First-principles data

Task: estimate the PBE result for zinc-blende AlP.
Answer: calculated smallest direct gap 3.093 eV
Measurements on it find a smallest direct gap of 3.6 eV (298 K, at zone centre).

Task: estimate the r2SCAN result for InCa3 (space group Fm-3m) (+1% isotropic strain within the (001) plane).
Answer: density of states within about 0.2 eV of the Fermi level 0.670 states/eV per atom, mean Fermi velocity 4.202 10⁵ m/s, energy relative to the unstrained cell 0.552 meV/atom and mean in-plane stress, positive in tension 0.308 GPa

Task: estimate the LDA result for Zn6B2C3O3 (space group Pmm2) (9 GPa).
Answer: volume 10 Å³ per atom

Q: What does PBE give for SnTiS4 (space group Imma)?
A: The volume is 23 Å³ per atom.

Q: What does r2SCAN give for Hf3N2 (space group R3m) (+1.5% biaxial strain in the (0001) plane)?
A: The density of states within about 0.2 eV of the Fermi level is 0.533 states/eV per atom.

Q: What does PBE give for Zn5CdSeTe5 (space group P3m1) (remark: doubtful: it includes the strain energy of another functional's geometry)?
A: The formation energy is -0.4 eV per atom.

Task: estimate the PET-OMat-S (machine-learned potential) result for Mg2KRbF6 (space group P4/mmm) (-2.4% isotropic strain within the (001) plane).
Answer: volume 13 Å³ per atom

Task: estimate the r2SCAN+D3(BJ)-ATM result for PtIrTi2Si4 (space group Pm) (+2.25% shear deformation between [010] and [100]).
Answer: density of states within about 0.2 eV of the Fermi level 0.403 states/eV per atom

Task: estimate the PBEsol result for CoNaF4 (space group Cmmm).
Answer: net magnetic moment 0.7 μB per atom

Task: estimate the PBE result for Ni6Nb6C (space group Fd-3m).
Answer: formation energy -0.3 eV per atom

Task: estimate the PBEsol result for Fe2Ni (space group C2/m).
Answer: formation energy 0.0 eV per atom

Q: What does PBE give for Ti2NiMnO6 (space group R3) (+2.25% shear deformation between [11-20] and [0001])?
A: The largest spin moment on one atom is 4.224 μB, the energy relative to the unstrained cell is 1.011 meV/atom and the shear stress is 1.354 GPa.

Q: What does LDA give for half-Heusler RuTiSb?
A: The calculated band gap is 0.0 eV.

Q: What does r2SCAN+rVV10 give for GaInAsSb (space group Cm)?
A: The volume is 28 Å³ per atom.

Task: estimate the PBEsol result for GeSi3O8 (space group C2) (-2% isotropic strain within the (001) plane).
Answer: volume 14 Å³ per atom

Task: estimate the PBEsol+D3(BJ) result for Sn2PbSi (space group Pmm2) (+1.5% biaxial strain in the (001) plane, other dimensions held).
Answer: mean Fermi velocity 5.378 10⁵ m/s

Q: What does PBEsol give for Nb3TaO8 (space group Cmmm) (under uniaxial strain of +0.5% in the [001] direction) (remark: doubtful: the cell may not be fully relaxed)?
A: The mean distance to the nearest neighbour is 2.012 Å, the shortest distance from Nb to its first shell of neighbours is 2.004 Å and the longest distance from Nb to its first shell of neighbours is 2.078 Å.

Task: estimate the PBE result for ScGa3O6 (space group R-3) (ordering with R-3 symmetry, 50% of pairs unlike).
Answer: formation energy -2.2 eV per atom

Q: What does SevenNet-l3i5 (machine-learned potential) give for Si8C5Ge3 (space group Pm) (20 GPa)?
A: The volume is 12 Å³ per atom.

Q: What does LDA give for a freestanding sheet of GaSbSeTe2 (remark: doubtful)?
A: The ionization potential is 5.2 eV.

Task: estimate the PET-OMat-S+D3(BJ) (machine-learned potential) result for GaIn2As3 (space group P3m1) (+4.5% (0001) biaxial strain, out-of-plane dimension fixed) (remark: without LO-TO splitting).
Answer: highest zone-center phonon frequency 226 cm⁻¹

Task: estimate the PET-OMAD-S (machine-learned potential) result for YAlN2 (space group Ima2).
Answer: formation energy -1.3 eV per atom

Task: estimate the SevenNet-0 (machine-learned potential) result for AlInO3 (space group R3c).
Answer: shear modulus (Hill average) 81.35 GPa, Young's modulus (Hill average) 208.9 GPa, elastic constant C11 325.5 GPa, elastic constant C12 140.5 GPa, elastic constant C13 86.80 GPa and elastic constant C33 218.6 GPa

Q: What does LDA give for SnZn2Se2Te (space group I4/mmm)?
A: The density is 6.616 g/cm³, the mean distance to the nearest neighbour is 2.587 Å, the lattice constant a is 4.071 Å, the lattice constant c is 16.21 Å and the mean distance from the Zn site to its 6 nearest neighbours is 2.801 Å.

Q: What does LAK give for Sn3SiSe8 (space group P-3m1) (remark: doubtful: it includes the strain energy of another functional's geometry)?
A: The formation energy is -0.2 eV per atom.

Q: What does HSE06@PBE give for LiH4GaO4 (space group P2/m)?
A: The calculated band gap is 5.1 eV.

Q: What does PBEsol give for Co5Ir5Ru2 (space group P3m1) (+2% isotropic strain within the (10-10) plane)?
A: The volume is 13 Å³ per atom.

Task: estimate the EAM (force field) result for NiFe4 (space group Fmmm) (+1% isotropic strain within the (001) plane).
Answer: volume 12 Å³ per atom

Q: What does PBEsol give for AlInCu2O5 (space group P6_3/mmc)?
A: The volume is 11 Å³ per atom.

Q: What does rSCAN give for InScLa2O6 (space group Fm-3m)?
A: The calculated band gap is 3.0 eV.

Q: What does MACE-MPA-0 (machine-learned potential) give for VCuTeSe (space group Pmm2) (remark: doubtful: it relaxed to a cell whose proportions differ from the given one's by over 8%; without LO-TO splitting)?
A: The highest zone-center phonon frequency is 220 cm⁻¹.

Task: estimate the GW (G0W0 from PBE) result for BiSbO4 (space group Cmmm).
Answer: calculated band gap 1.7 eV